shorted MFM stack of RuAl(110)/o-Hf0.5Zr0.5O2(001) (Pca21)/RuAl(110), 8 cation planes thick, ordered alloy, CsCl-type RuAl strained to fit the film, abrupt single-domain model, polarization counted from cubic fluorite, at the interface that the polarization points toward | r2SCAN+rVV10 (remark: not checked against measurements; the film reconstructed here) | areal density of contacts from the film's Zr to the electrode's Al 6.3 per nm² | shortest length of contacts from the film's Zr to the electrode's Al 2.79 Å | mean length of contacts from the film's Zr to the electrode's Al 3.04 Å | areal density of contacts from the film's Hf to the electrode's Al 6.3 per nm² | shortest length of contacts from the film's Hf to the electrode's Al 2.81 Å | mean length of contacts from the film's Hf to the electrode's Al 3.18 Å